Calculated properties

corundum-type dicobalt trioxide by HSE06 -> computed electronic band gap 3.64 eV; vs lab value: Co2O3 (phase not stated): band gap 1.8 eV (approximate value)
InAlAs2 (space group R3m) by r²SCAN+rVV10 -> computed electronic band gap 1.10 eV